First-principles data

| crystal | space group | functional | remark | result |
|---|---|---|---|---|
| ordered CdZnSn<sub>0.5</sub>Ge<sub>0.5</sub>O<sub>4</sub> | Pmm2 | PBE+D3(BJ) | doubtful | harmonic mean of the directional hole effective masses 3.140 m₀ |
| ordered In<sub>0.5</sub>Al<sub>0.5</sub>As<sub>0.5</sub>P<sub>0.5</sub> | Cm | DFT-r2SCAN | - | harmonic mean of the directional hole effective masses 0.291 m₀; mixing enthalpy with respect to Cm InAlAs<sub>2</sub> and Cm InAlP<sub>2</sub> 3.457 meV/atom |
| Zr<sub>3</sub>Si<sub>3</sub>N<sub>8</sub> | C2 | GLLB-SC | doubtful | harmonic mean of the directional hole effective masses 1.570 m₀ |
| ordered HfSi<sub>0.5</sub>Ge<sub>0.5</sub>O<sub>4</sub> | Cm | DFT-PBE | doubtful | harmonic mean of the directional hole effective masses 2.721 m₀ |